{"formula": "CaHSBr", "sg": "P63mc", "case": "Cl substituting for Br, 1 in 18", "xc": "HSE06", "lattice constant a [Å]": 4.348, "unit-cell edge length c [Å]": 13.14, "average nearest-neighbor distance at the 6-coordinate dopant site [Å]": 3.231, "volume change per atom [%]": -0.120}
{"formula": "BaAu3Si", "sg": "C2/m, no. 12", "case": "lanthanum-on-barium substitution (La_Ba), site fraction 1/6", "xc": "PBEsol", "DOS within ~0.4 eV of EF [states/eV per atom]": 0.439}
{"formula": "Mo2Cr3Fe", "sg": "R-3m, no. 166", "case": "vanadium-on-molybdenum substitution, site fraction 1/8", "xc": "MACE-MPA-0 (machine-learned potential)", "substitution energy [eV]": -0.28}
{"formula": "Cd2HgS2Se", "sg": "I-4m2", "case": "Te substituting for S, 1 in 10", "xc": "r2SCAN", "lattice constant a [Å]": 4.266, "unit-cell edge length c [Å]": 18.04, "average nearest-neighbor distance at the 4-coordinate dopant site [Å]": 2.796, "volume change per atom [%]": 2.120}
{"formula": "YNi2Sb2", "sg": "P4/nmm, no. 129", "case": "(100) facet, 8.7-Å-thick slab", "xc": "r2SCAN+rVV10", "WF [eV]": 4.28}
{"formula": "In2SnBi2", "sg": "C2/m, no. 12", "xc": "LDA", "remark": "doubtful", "DOS within ~0.4 eV of EF [states/eV per atom]": 0.438}
{"formula": "Zr4CoPd", "sg": "P4/mcc, no. 124", "case": "neutral antisite zirconium on the palladium sublattice (Zr_Pd), pure-element reservoirs, 24-atom supercell", "xc": "HSE06", "remark": "doubtful: it includes the strain energy of another functional's geometry", "E_f [eV]": 2.71}
{"formula": "KTeOF3", "sg": "P21, no. 4", "xc": "r2SCAN", "calculated max. energy gap near EF [eV]": 4.914, "calculated energy gap between occupied and unoccupied states [eV]": 4.914}
{"formula": "TaFeRhZn", "sg": "F-43m, no. 216", "case": "tungsten-on-tantalum substitution (W_Ta), site fraction 1/8", "xc": "PET-MAD-S 1.6 (machine-learned potential)", "substitution energy [eV]": 1.20}
{"formula": "KAgF3", "sg": "Pnma, no. 62", "case": "(100) facet, 12.3-Å-thick slab", "xc": "r2SCAN+rVV10", "WF [eV]": 6.31}
{"formula": "LiLuPdGe", "sg": "F-43m, no. 216", "case": "zirconium-on-lutetium substitution (Zr_Lu), site fraction 1/8", "xc": "r2SCAN+rVV10", "calculated max. energy gap near EF [eV]": 0.568, "calculated energy gap between occupied and unoccupied states [eV]": 0.000}
{"formula": "Mo6PtAl", "sg": "P-4m2, no. 115", "case": "neutral antisite molybdenum on the platinum sublattice (Mo_Pt), pure-element reservoirs, 32-atom supercell", "xc": "r2SCAN", "E_f [eV]": 0.79}
{"formula": "Ca4MgAg", "sg": "P4/mmm, no. 123", "case": "gold-on-silver substitution (Au_Ag), site fraction 1/4", "xc": "LDA", "remark": "doubtful: it includes the strain energy of another functional's geometry", "substitution energy [eV]": -1.09}
{"formula": "CoMnS3", "sg": "P21/m, no. 11", "case": "(100) facet, 11.3-Å-thick slab", "xc": "PBEsol+DMFT", "maximum dynamically screened moment of a d shell in the paramagnetic state [μ_B]": 3.009, "largest unscreened (instantaneous) d-shell local moment [μ_B]": 3.291}
{"formula": "CaCuIn", "sg": "P31m, no. 157", "xc": "optB88-vdW", "DOS within ~0.4 eV of EF [states/eV per atom]": 0.576}
{"formula": "Pt3TiTeSe7", "sg": "Cm, no. 8", "case": "isolated sheet, 1-layer slab", "xc": "HSE06+D3(BJ)", "remark": "doubtful", "VBM depth below vacuum [eV]": 5.84}
{"formula": "Sc3Se", "sg": "Pnma, no. 62", "case": "indium-on-scandium substitution (In_Sc) (14-fold site), site fraction 1/24", "xc": "r2SCAN", "DOS within ~0.4 eV of EF [states/eV per atom]": 0.889}
{"formula": "La3MnGaS7", "sg": "P63, no. 173", "xc": "PBEsol", "remark": "not the ground state", "calculated electronic band gap [eV]": 0.16}
{"formula": "LuWO4Cl", "sg": "P-1, no. 2", "case": "neutral lutetium vacancy (V_Lu), 42 atoms per supercell", "xc": "r2SCAN", "total spin magnetic moment of the cell [μ_B]": 1.001, "largest local spin magnetic moment μ_spin [μ_B]": 0.423}
{"formula": "HfTi2VO8", "case": "(001) slab, approximately 10 Å thick, indexed in the ordered unit cell, with Se on the outermost O sites", "xc": "HISS", "calculated electronic band gap [eV]": 0.00}
{"formula": "TiRu4Si2Ge", "sg": "Pmmm, no. 47", "xc": "mBEEF", "calculated electronic band gap [eV]": 0.00}
{"formula": "Hf3Ti3GeSi2", "sg": "P-62m, no. 189", "case": "(10-10) facet, 18.1-Å-thick slab", "xc": "r2SCAN+D3(BJ)-ATM", "WF [eV]": 3.89}
{"formula": "MgGa", "sg": "P-6m2, no. 187", "case": "(11-20) facet, 6.3-Å-thick slab", "xc": "r2SCAN+SOC", "surface formation energy [J/m^2]": 0.66}
{"formula": "SnPtO4", "sg": "Cmmm", "xc": "HSE06", "calculated lowest direct bandgap [eV]": 1.443}